Crystal, Symmetry, Case, Theory, Remark, Result
molybdenum monocarbide (MoC), No. 187, Na interstitial defect, r2SCAN, not checked against measurements, solution energy (against bulk Na) 10.45 eV
bare Cu(111), -, "C atom (bonded to H, O and 2 C) of intact adsorbed AlMe2(OiPr), coverage 0.67 per nm²", r2SCAN on r2SCAN+rVV10 geometries, -, "Bader charge of C (ground state) 0.56 e; Bader charge of C (with the core hole, counting its charge) -0.56 e; adsorbate's gain of Bader electrons with the core hole (which overstates the charge transfer) 0.41"
gaseous Mo(tBu)F5, -, name: (tert-butyl)pentafluoromolybdenum, binary-encounter-Bethe (BEB) theory on G0W0 levels//ωB97X-D3(BJ), not checked against measurements, total electron-impact ionization cross section at 100 eV 20.9 Å²; total electron-impact ionization cross section at 200 eV 18.1 Å²; total electron-impact ionization cross section at 500 eV 11.4 Å²; total electron-impact ionization cross section at 1000 eV 7.12 Å²
P in place of an interfacial Sc atom in the Al3Sc(111)/Ti(0001) coincidence cell, -, "one solute atom per 0.87 nm², matched at 1:4 surface cells, rotated by 0°, Ti strained by -1.6% and -1.6%", r2SCAN, "this method missed its lab check; an idealized interface, with no sites tried inside the Ti; the conductor would break within itself first", Rice-Wang change in the work of separation per solute atom (negative if embrittling) (solute on the Al3Sc fracture surface) 1.00 eV; change in the work of separation per area (solute on the Al3Sc fracture surface) 0.18 J/m²